Calculated properties

Q: What does PBEsol give for Au1 Ge1 Lu1 (P63mc) (+2% uniaxial strain along [1-100], other dimensions held)?
A: The density of states within about 0.2 eV of the Fermi level is 0.189 states/eV per atom, the Drude plasma energy (mean over directions) is 1.737 eV, the resistivity times mean free path, ρλ (mean over directions) is 77.83 10⁻¹⁶ Ω m², the energy relative to the unstrained cell is 4.285 meV/atom and the uniaxial stress, positive in tension is 3.461 GPa.

Task: estimate the PBEsol result for Cu2 Ge1 S3 (Imm2) (on the lattice of Cu2GeSe3).
Answer: density of states within about 0.2 eV of the Fermi level 0.185 states/eV per atom

Task: estimate the LDA (VWN) result for Sn2SSeTe2 (P3m1) (-1% biaxial strain in the (0001) plane).
Answer: density of states within about 0.2 eV of the Fermi level 0.339 states/eV per atom

Task: estimate the mBEEF result for Lu1 P1 Pt1 (P-6m2) (on the lattice of YPtP).
Answer: density of states within about 0.2 eV of the Fermi level 0.336 states/eV per atom and mean Fermi velocity 6.422 10⁵ m/s

Task: estimate the LDA result for ZrWS4 (Cm).
Answer: density of states within about 0.2 eV of the Fermi level 0.531 states/eV per atom

Task: estimate the optB86b-vdW result for V3 W5 (Im-3m) (on the lattice of Nb3W5).
Answer: density of states within about 0.2 eV of the Fermi level 0.681 states/eV per atom

Q: What does HSE12s+SOC give for S1 Sb1 V2 (R3m)?
A: The density of states within about 0.2 eV of the Fermi level is 0.818 states/eV per atom and the mean Fermi velocity is 2.890 10⁵ m/s.

Task: estimate the optB88-vdW result for Mn2CoSn (F-43m) (-1.2% uniaxial strain along [111]).
Answer: density of states within about 0.2 eV of the Fermi level 1.409 states/eV per atom, mean Fermi velocity 1.980 10⁵ m/s, spin polarisation near the Fermi level -57.78 % and largest spin moment on one atom 3.115 μB

Task: estimate the HSE06 result for Co1 Nb1 P1 (P-62m).
Answer: density of states within about 0.2 eV of the Fermi level 0.458 states/eV per atom

Task: estimate the r2SCAN-L result for Pt2 Rh1 Sn1 (P4/mmm) (+2.4% uniaxial strain along [110]).
Answer: density of states within about 0.2 eV of the Fermi level 0.690 states/eV per atom and mean Fermi velocity 2.811 10⁵ m/s

Task: estimate the HSE06+D3(BJ) result for hexagonal Sb2Te (P-3m1).
Answer: density of states within about 0.2 eV of the Fermi level 0.074 states/eV per atom

Task: estimate the optB88-vdW result for Hf1 Zn1 (P4/mmm) (on the lattice of TiZn).
Answer: density of states within about 0.2 eV of the Fermi level 0.736 states/eV per atom, mean Fermi velocity 5.053 10⁵ m/s, Drude plasma energy (mean over directions) 6.420 eV, Drude plasma energy (in the basal plane) 7.070 eV, Drude plasma energy (along c) 4.865 eV and resistivity times mean free path, ρλ (mean over directions) 7.409 10⁻¹⁶ Ω m²

Task: estimate the OFR2 result for Cu1 Mg1 Y2 (P4/mmm) (on the lattice of MgY2Ag).
Answer: density of states within about 0.2 eV of the Fermi level 0.999 states/eV per atom and mean Fermi velocity 3.018 10⁵ m/s

Q: What does LDA give for C3 Nb1 Ta5 (P3m1)?
A: The density of states within about 0.2 eV of the Fermi level is 0.252 states/eV per atom.

Q: What does HSE06 give for Ta3W (Immm)?
A: The density of states within about 0.2 eV of the Fermi level is 0.737 states/eV per atom and the mean Fermi velocity is 5.831 10⁵ m/s.

Q: What does BLYP+SOC give for Pb4PtS4Se (R-3m) (remark: doubtful)?
A: The density of states within about 0.2 eV of the Fermi level is 0.351 states/eV per atom.

Q: What does PBEsol give for Co5 Li1 (P4/mmm)?
A: The density of states within about 0.2 eV of the Fermi level is 0.983 states/eV per atom, the spin polarisation near the Fermi level is -67.20 %, the shear modulus (Hill average) is 72.86 GPa, the Young's modulus (Hill average) is 186.0 GPa, the elastic constant C11 is 318.6 GPa and the elastic constant C12 is 42.39 GPa.

Task: estimate the r2SCAN+rVV10 result for Cu1 In2 (P4/mmm).
Answer: density of states within about 0.2 eV of the Fermi level 0.327 states/eV per atom and mean Fermi velocity 12.00 10⁵ m/s

Task: estimate the r2SCAN+rVV10 result for Ba1 N3 Tc1 (Cmcm) (remark: doubtful: the average over energy may be far from the value at the Fermi level itself, and can even change the other way).
Answer: density of states within about 0.2 eV of the Fermi level 0.337 states/eV per atom

Q: What does SCAN give for Ga3 Rh1 Sr1 (I4mm)?
A: The density of states within about 0.2 eV of the Fermi level is 0.496 states/eV per atom.

Q: What does PBEsol give for Al3 Ni2 Rh1 (P4/mmm)?
A: The density of states within about 0.2 eV of the Fermi level is 0.388 states/eV per atom, the shear modulus (Hill average) is 89.83 GPa, the Young's modulus (Hill average) is 232.0 GPa, the elastic constant C11 is 267.8 GPa, the elastic constant C12 is 136.7 GPa and the elastic constant C13 is 153.7 GPa.

Q: What does PBEsol give for Cu2CdSnSeTe3 (Cm) (+3% uniaxial strain along [010])?
A: The density of states within about 0.2 eV of the Fermi level is 0.053 states/eV per atom, the energy relative to the unstrained cell is 4.345 meV/atom and the uniaxial stress, positive in tension is 1.661 GPa.

Task: estimate the r2SCAN+D3(BJ) result for Ru1 W1 (Pmma).
Answer: density of states within about 0.2 eV of the Fermi level 0.983 states/eV per atom and mean Fermi velocity 3.959 10⁵ m/s

Q: What does BEEF-vdW give for Bi1 In2 Ni3 (P-6m2) (remark: doubtful)?
A: The density of states within about 0.2 eV of the Fermi level is 0.474 states/eV per atom.